Simulation summary

As measured, unstrained ZrC (Fm-3m) has a shear modulus of 172 GPa (single crystal, 298 K, carbon-deficient, C/Zr 0.94-0.89) and a Young's modulus of 400 GPa (298 K). WC predicts that ZrC in F-43m (on the lattice of SnC) has a Hill shear modulus of 37.31 GPa, a VRH-averaged elastic modulus E of 103.5 GPa, a C11 of 181.8 GPa, a C12 of 138.2 GPa and a C44 of 53.47 GPa.
GGA-PBEsol gives rhombohedral Hf2Cr3CN4 in No. 166 an enthalpy of formation of -0.86 eV per atom.
rev-vdW-DF2 gives CdSnSe2 in P4/nmm an enthalpy of formation of -0.24 eV per atom.
GGA-PBEsol gives ScBa2BiO6 in P4/mmm (+4.5% biaxial strain in the (001) plane) a cell length a of 4.400 Å, a c lattice constant of 8.211 Å, a D_calc of 6.525 g/cm^3, a mean distance to the closest neighbouring atom of 2.277 Å, a shortest O–X distance (X in the first shell) of 2.042 Å and a longest O–neighbour distance in the first coordination sphere of 2.200 Å.
HSE06 hybrid DFT gives trigonal Sc2InN3 in No. 164 (uniaxially strained by +2% along [0001]) a calculated band gap of 2.03 eV.
PET-OMAD-S (machine-learned potential) predicts that an ultrathin sheet of Ca2CuO2Br2 (biaxial in-plane strain ε = +0.8%) has a min. optical phonon freq. at Γ (imag. as negative) of 54.17 cm-1.
MACE-MPA-0 (machine-learned potential) gives an ultrathin sheet of SnI2 a min. optical phonon freq. at Γ (imag. as negative) of 45.32 cm-1.
PET-MAD-S 1.6+D3(BJ) (machine-learned potential) gives AlBNP in P-6m2 a Hill shear modulus of 48.88 GPa, a VRH-averaged elastic modulus E of 122.4 GPa, a C11 of 454.3 GPa, a C12 of 160.0 GPa, a C13 of -6.50 GPa and a C33 of 31.79 GPa.